Computed values

At the PET-MAD-S 1.6 (machine-learned potential) level, BSiGeAs (space group I2_12_12_1) (1 + 1 superlattice) shows a Voigt–Reuss–Hill shear modulus of 68.49 GPa, a polycrystalline Young's modulus (Hill) of 166.8 GPa, a highest Γ-point phonon frequency of the simulation cell of 691.0 1/cm, a Poisson's ratio (Hill) of 0.218, a theoretical Vickers hardness (Hv, empirical model) of 10.34 GPa and an aggregate compressional wave velocity VP of 6.463 km s⁻¹.